First-principles data

At the PBEsol on HSE06 bands+SOC level, 3R-MoSSe in R3m, #160 shows a basal-plane hole mobility at 300 K of 254.4 cm² V⁻¹ s⁻¹, a 300 K hole mobility along the crystallographic c axis of 109.8 cm² V⁻¹ s⁻¹, an average hole mobility in the strained plane at 300 K of 254.4 cm² V⁻¹ s⁻¹ and a mobility of holes along the normal to the strained plane at T = 300 K of 109.8 cm² V⁻¹ s⁻¹.